DFT results

Within HSE06-D3(BJ)//r2SCAN+rVV10, the reaction O-SiH2Me* + O3 → O-SiH2(OOOMe)* (oxidant's insertion; following O-H* + SiH3Me → O-SiH2Me* + H2; the grafted Si is bonded to one O of the surface) on hydroxylated α-cristobalite SiO₂(101) with 4.9 single silanols per nm² (1.63 nm² surface cell) (remark: not checked against measurements; a lower path may exist; one determinant describes ozone poorly) is found to have an activation barrier from the adsorbed state of 1.04 eV, a TS energy vs. separated reactants of 0.82 eV, an Ea,rev of 3.79 eV and an Ea,overall (largest energy increase from any state to a later one) of 1.04 eV.
Within HSE06 ΔSCF on r2SCAN+rVV10 geometries, a surface O atom (bonded to 2 Hf, and to Si of the adsorbate; 0.1 Å above the adsorbate-free surface's top heavy atom) beside intact adsorbed Si2Cl6 on bare (1̄11) surface of monoclinic HfO₂ (θ = 0.76 nm⁻²) (remark: its lab check passed, but had no case like this; at best metastable, as a reacted form is lower) is found to have a binding energy Eb of the oxygen 1s level with respect to the vacuum level of the surface without adsorbates (calibrated to one measured line) of 536.25 eV and an O 1s binding energy shift relative to the substrate peak of 0.77 eV.